Simulation summary

Zn4RhZr (F-43m) by r²SCAN => V/N 14.7 Å3/atom
V3Fe2CuO12 (P-1) by r2SCAN+U => heat of formation -1.88 eV atom⁻¹
Au2Y5Te2 (Cmce) by r2SCAN+rVV10 => computed E_gap with SO coupling 0.00 eV
ordered Ba0.5Sr0.5Sn3 (R-3m) by r²SCAN => DOS at the Fermi level 0.46 per eV per atom
AcCuPuO6 (C2) by r2SCAN+U => principal component of the electric field gradient at the copper site -15.9 ×10²¹ V/m², quadrupole asymmetry parameter for copper 0.05, modulus of the copper nuclear quadrupole coupling e²Qq/h 84.4 MHz, highest ν_NQR(Cu) 42.2 MHz, principal component of the electric field gradient at the actinium site -26.3 ×10²¹ V/m², quadrupole asymmetry parameter for actinium 0.46
TaZrSe4 (C2/m) by r2SCAN+rVV10 => second-order elastic constant C44 40.1 GPa, second-order elastic constant C55 28.6 GPa, second-order elastic constant C66 25.3 GPa, second-order elastic constant C15 -4.3 GPa, second-order elastic constant C25 -9.5 GPa, second-order elastic constant C35 -30.1 GPa
Pb2SrBr6 (R-3m) by r2SCAN+rVV10 => number of 6s electrons per lead atom in filled states 2.0, occupied Pb 6s band center relative to the valence band maximum -6.35 eV, number of 6p electrons per lead atom in filled states 1.3, number of 4p electrons per bromine atom in filled states 5.5, occupied Br 4p band center relative to the valence band maximum -1.55 eV
Ga3Au5Sr2 (P-4m2) by r²SCAN => Au–Ga nearest-neighbor distance 2.49 Å, nearest-neighbour Ga–Ga distance 2.61 Å, nearest-neighbour Au–Au distance 2.81 Å, Sr–Au nearest-neighbor distance 3.25 Å
Au6CuNi (I4/mmm) by r²SCAN => number of 3d electrons per nickel atom in filled states 9.0, centre of gravity of the occupied Ni 3d states with respect to the Fermi energy -1.08 eV, number of 3d electrons per copper atom in filled states 9.8, centre of gravity of the occupied Cu 3d states with respect to the Fermi energy -2.52 eV, number of 5d electrons per gold atom in filled states 9.8, centre of gravity of the occupied Au 5d states with respect to the Fermi energy -4.46 eV
Ca2Te2O7 (Cm) by r²SCAN => electron effective mass m* 1.40 m₀
Ir2Rh3Ni4 (C2/m) by r²SCAN => number of 3d electrons per nickel atom in filled states 8.7, centre of gravity of the occupied Ni 3d states with respect to the Fermi energy -2.22 eV, number of 4d electrons per rhodium atom in filled states 8.2, centre of gravity of the occupied Rh 4d states with respect to the Fermi energy -3.09 eV, number of 5d electrons per iridium atom in filled states 7.9, centre of gravity of the occupied Ir 5d states with respect to the Fermi energy -3.71 eV
GaAgLa2S5 (Cmc21) by r²SCAN => occupied Ga 4s band center relative to the valence band maximum -7.68 eV, number of 4p electrons per gallium atom in filled states 1.7, number of 3p electrons per sulfur atom in filled states 4.7, occupied S 3p band center relative to the valence band maximum -2.39 eV
NbCo4Ir (F-43m) by r²SCAN => computed E_gap with SO coupling 0.00 eV
ZnBe2Zr2 (Cmmm) by r²SCAN => absorptive part of the interband relative permittivity at 3 eV 13, absorptive part of the interband relative permittivity at 5 eV 8.6
Sr4HgI8 (Cm) by r2SCAN+rVV10 => number of 5d electrons per mercury atom in filled states 10, occupied Hg 5d band center relative to the valence band maximum -3.70 eV, number of 5p electrons per iodine atom in filled states 5.7, occupied I 5p band center relative to the valence band maximum -1.51 eV
CrGeON (Pmc21) by r²SCAN => n-type DOS effective mass 3.1 m₀, N_c at 300 K 1.4e+20 per cm³, spacing of the two lowest conduction bands in the spin channel of the CBM 0.00 eV, hole mass 2.4 m₀, hole density-of-states effective mass 9.3 m₀, 300 K effective density of valence-band states N_V 7.1e+20 per cm³
MgSb2Te4 (C2/m) by r2SCAN + SOC => r2SCAN E_g w/ SOC 0.57 eV
Np2BaCs2O7 (I4/mmm) by r²SCAN => V/N 18.9 Å3/atom
ordered BaZnGe0.5Si0.5 (P-6m2) by r²SCAN => number of 5p electrons per barium atom in filled states 6.0, centre of gravity of the occupied Ba 5p states with respect to the Fermi energy -13.71 eV, number of 3d electrons per zinc atom in filled states 10, centre of gravity of the occupied Zn 3d states with respect to the Fermi energy -7.34 eV, number of 4s electrons per germanium atom in filled states 1.7, centre of gravity of the occupied Ge 4s states with respect to the Fermi energy -8.07 eV
AlGa2La3O9 (P-3m1) by r²SCAN => E(VB) − E(VB−1) 0.00 eV
Ga2PtLaGe (I4mm) by r²SCAN => second-order elastic constant C11 151 GPa, second-order elastic constant C12 64.3 GPa, second-order elastic constant C13 71.6 GPa, second-order elastic constant C33 155 GPa, second-order elastic constant C44 49.7 GPa, second-order elastic constant C66 49.0 GPa
Ni2PaCaP2 (P-3m1) by r²SCAN => DOS at the Fermi level (SOC included) 0.55 per eV per atom
InScS3 (Cmc21) by r2SCAN+rVV10 => second-order elastic constant C11 105 GPa, second-order elastic constant C12 19.8 GPa, second-order elastic constant C13 36.5 GPa, second-order elastic constant C22 42.6 GPa, second-order elastic constant C23 15.1 GPa, second-order elastic constant C33 121 GPa
PtV2Ti (P42/mmc) by r²SCAN => real dielectric function ε_1(633 nm) -10, imaginary dielectric function ε_2(633 nm) 33
RbBeCrS3 (Cmcm) by r²SCAN => n-type DOS effective mass 3.9 m₀, N_c at 300 K 1.9e+20 per cm³, spacing of the two lowest conduction bands in the spin channel of the CBM 0.53 eV, hole mass 1.4 m₀, hole density-of-states effective mass 3.7 m₀, 300 K effective density of valence-band states N_V 1.8e+20 per cm³
Pr2SnS5 (Pbam), 119Sn Mössbauer spectrum by r²SCAN => Sn isomer shift δ (vs. CaSnO3 or SnO2) 1.23 mm/s, nuclear quadrupole splitting of Sn -0.31 mm/s, principal component of the electric field gradient at the tin site 3.70 ×10²¹ V/m², quadrupole asymmetry parameter for tin 0.20
VSnSrO5 (C2/c) by r2SCAN+U (remark: elastically unstable) => second-order elastic constant C11 160 GPa, second-order elastic constant C12 75.1 GPa, second-order elastic constant C13 53.7 GPa, second-order elastic constant C22 273 GPa, second-order elastic constant C23 84.5 GPa, second-order elastic constant C33 195 GPa
Ag2SrF8 (I422) by r²SCAN => second-order elastic constant C11 37.4 GPa, second-order elastic constant C12 29.1 GPa, second-order elastic constant C13 24.9 GPa, second-order elastic constant C33 63.3 GPa, second-order elastic constant C44 13.0 GPa, second-order elastic constant C66 18.7 GPa
Sr4CmTi5O15 (C2/m) by r2SCAN+U => number of 2p electrons per oxygen atom in filled states 5.0, centre of gravity of the occupied O 2p states with respect to the Fermi energy -5.27 eV
IrCuZn2 (Pmmn) by r²SCAN => bare Drude plasma energy 5.62 eV, lowest unscreened intraband plasma energy over electric-field directions 4.95 eV, lowest plasmon excitation energy 16.79 eV, quasi-static Q_LSPR (−ε_1/ε_2) at 633 nm 0.59, solar absorptance at zero transmittance 34 %, visible transmittance T_vis at a film thickness of 10 nm 28 %
GaVNb6 (Pm-3) by r²SCAN => B_0 172 GPa
BiLa2K3S6 (C2/m) by r2SCAN+rVV10 => occupied Bi 6s band center relative to the valence band maximum -9.24 eV, number of 6p electrons per bismuth atom in filled states 2.1, number of 3p electrons per sulfur atom in filled states 4.9, occupied S 3p band center relative to the valence band maximum -1.16 eV